Calculated properties

- hcp titanium, Ga(Ti) defect, 5.56% Ga: DFT-PBEsol density of states N(E) averaged over approximately E_F ± 0.4 eV 1.222 states/eV per atom
- Hg4Se3Te (space group Pmn21), Se(Te)× defect, 32-atom cell, from the pure elements: AM05 (remark: doubtful: it includes the strain energy of another functional's geometry) ΔE_f -0.05 eV
- BaScP (space group P4/nmm), (100) slab, 10.5 Å film: PET-MAD-S 1.6 (machine-learned potential) surface energy per unit area 0.81 J/m²
- TaNiGa (space group F-43m), neutral Ga vacancy, 24-atom cell, from the pure elements: DFT-PBEsol ΔE_f 4.62 eV